{"compound": "a-InGaZnO4 cooled at a rate of 3 × 10¹² K/s", "system": "Zn atom (bonded to 4 O; 3.22 Å from the defect) at an O vacancy holding one H (charge -1; as H on metal; the missing O was bonded to 2 In and 1 Ga; nearest metals Ga at 1.5 Å, In at 1.8 Å, In at 2.3 Å, Zn at 3.1 Å and Zn at 3.2 Å)", "method": "r2SCAN", "remark": "such values missed their lab check; a learned potential made the glass; it may ionize in a larger cell; metals trap two of the electrons, and in HSE06 such forms are almost never as stable as charge +1", "⁶⁷Zn NMR quadrupolar coupling parameter C_Q [MHz]": 43.0, "η (EFG)": 0.50}
{"compound": "amorphous ternary oxide containing indium and zinc in a mole ratio of 1 to 1", "system": "Zn atom (bonded to 4 O; 3.53 Å from the defect) at interstitial H (charge -1; as H on metal; nearest metals Zn at 1.7 Å, In at 1.9 Å, Zn at 2.5 Å, Zn at 3.2 Å and In at 3.3 Å)", "method": "HSE06 on r2SCAN geometries", "remark": "such values missed their lab check; a learned potential made the glass; usually not the lowest form at this charge", "⁶⁷Zn NMR quadrupolar coupling parameter C_Q [MHz]": -23.6}